1. NbSiC2 (P-4m2): r2SCAN meta-GGA enthalpy of formation -0.03 eV/atom
2. Ca2SeS (P4/mmm): PET-OMAD-S (machine-learned potential) Voigt–Reuss–Hill shear modulus 36.16 GPa, E_VRH 88.65 GPa, highest zone-center phonon frequency of the computed cell 220.8 cm-1, energy relative to the composition-weighted average of CaS and CaSe in their Fm-3m forms 15.35 meV atom⁻¹, Hill-averaged Poisson ratio 0.226, polycrystalline P-wave velocity 5.533 km/s
3. B4 ZnO, under biaxial strain of -0.8% in the (0001) plane: GGA-PBEsol hole effective mass mh* harmonically averaged over directions 0.391 m₀, strain-induced change in total energy 1.121 meV atom⁻¹, average in-plane stress (σxx + σyy)/2 (tensile > 0) -1.750 GPa [measured: unstrained ZnO (wurtzite, P63mc): hole mass = 0.59 m_e]
4. ordered Sc0.25Ga0.25Al0.5N (R3m): PET-OMat-S (machine-learned potential) bulk modulus B0 222 GPa